Computed values

crystal  space group  case  method  remark  result
OH-terminated amorphous SiO2 (4.1 OH nm⁻²)  -  etch step (*O)3Si(OH) + H2O(g) + H2O(g) → (*O)2Si(OH)2 + *OH + H2O(g) (H2O breaking the Si-O back bond, with a second H2O as the proton's relay), four-coordinate Si site, Si-O = 1.60/1.63/1.64/1.64 Å in the initial state, 1.64 Å bond dissociates, 1.45 nm² periodic cell  r²SCAN+rVV10  one patch of a glass that a learned potential made; one site of one small amorphous model; the surface is metastable, as it has a lower form  lower bound on the transition state's imaginary frequency 424 cm-1
isolated Ne⁰–Ga⁰ atom pair  -  lowest state found, referenced to the free atoms  scalar-relativistic r²SCAN  not checked against measurements  interaction energy (1.6 Å apart) 3.326 eV; interaction energy (1.8 Å apart) 1.583 eV; interaction energy (2 Å apart) 0.775 eV; interaction energy (2.2 Å apart) 0.376 eV; interaction energy (2.4 Å apart) 0.176 eV; interaction energy (2.6 Å apart) 0.076 eV
Rh(111) with 1.0×10¹⁴ Br/cm² on its terrace  -  etch step *Rh + *Br → RhBr(g) (the Rh is an adatom, and takes Br from the terrace), surface area of 0.99 nm² per cell  transition-state theory on RPBE//r²SCAN+rVV10  not checked against measurements; its electronic state is in doubt; r2SCAN+rVV10's magnetism here may be an artefact; the products lie above the transition state  log10 of the rate constant of crossing the barrier in s⁻¹ (from the start of the path, 25 °C) 10.4; log10 of the rate constant of crossing the barrier in s⁻¹ (from the start of the path, 250 °C) 11.4; log10 of the rate constant of crossing the barrier in s⁻¹ (from the start of the path, 600 °C) 11.9
4H-CSi  -  complex formed by O incorporated on the C sublattice and O incorporated on the C sublattice, 4H polytype, charge +1, spin 1/2, on the hexagonal site of C and the hexagonal site of C, about C1 symmetry, nucleus: Si with 3 C at 1.87 to 1.88 Å, with the most spin  r²SCAN on HSE06 geometries  this charge is never the stable one  net spin on the atom (in its Voronoi cell) 0.387 electrons
bare Mo(110) surface  -  reaction Ru(tmm)(CO)3 → C7H5O3Ru* + H* (by C-H scission; Ru(tmm)(CO)3 = tricarbonyl(trimethylenemethane)ruthenium) at a full inhibitor layer of butanal (bound by butanal → C4H7O* + ½ H2; 5.9 per nm²), cell footprint 1.54 nm², gas pressure set to 10 Pa  transition-state theory on r²SCAN+rVV10  not checked against measurements; a higher saddle may lie on the way; an unconfirmed saddle; the inhibitors move aside, over an unknown barrier; with estimated vibrations  Arrhenius activation energy of the reaction from the adsorbed state (250 °C) 3.04 eV; log10 of the prefactor of the reaction from the adsorbed state in s⁻¹ (250 °C) 10.6; log10 of the rate constant of the reaction from the adsorbed state in s⁻¹ (250 °C) -18.7; log10 of the reverse rate constant in s⁻¹ (250 °C) 4.2; log10 of the reaction probability per collision (250 °C) -32.6
interstitial Cd in amorphous SiO2  -  Fermi level in the centre of the gap  HSE06 on r²SCAN geometries  not checked against measurements; a learned potential made the glass; no lower charge was tried  most stable charge state 0.00 e
AlNiY  P-62m  r2SCAN-optimized geometry  LAK  -  product ρλ of resistivity and mean free path (constant mean free path, along a) 17.8 ×10⁻¹⁶ Ω m²; product ρλ of resistivity and mean free path (constant mean free path, along c) 7.64 ×10⁻¹⁶ Ω m²; product ρλ of resistivity and mean free path (constant mean free path, from the conductivity's mean over directions) 12.3 ×10⁻¹⁶ Ω m²
rutile TiO2  -  (110) film clamped to the lattice of WO2, space group Imma, the ideal rutile cell's axes a ≤ b, single domain at 0 K and fixed strain  r²SCAN+rVV10 with PBEsol's Born charges and ε∞  this method missed its lab check; undoped rutile TiO2 comes out much too soft  lowest principal static permittivity 31.6; middle principal static permittivity 64.0; highest principal static permittivity 79.6